Compound, Space group, Case, Theory, Remark, Energy of substitution [eV]
Fe4Pt, I4/m, "Zn substituting for Pt, 1 in 5", MACE-MPA-0 (machine-learned potential), -, 0.5
N4NbTiZr2, #99, "C_N (next to 4 Nb, 1 Ti and 1 Zr), 1 in 16", MS-PBEl, doubtful: it includes the strain energy of another functional's geometry, 0.6